Calculated properties

[r²SCAN+rVV10] bare Cu(111), surface Cu atom (bonded to H and 9 Cu, and to Si of the adsorbate; 0.1 Å above the adsorbate-free surface's top heavy atom) beside reacted SiH3Cl (split into ClH2Si (on Cu) and H (on Cu)), coverage 1.14 per nm² (remark: other products may be lower): bond length Cu-H = 1.71 Å, shortest bond length Cu-Cu = 2.49 Å, longest bond length Cu-Cu = 2.60 Å, bond length Cu-Si (to the adsorbate) = 2.37 Å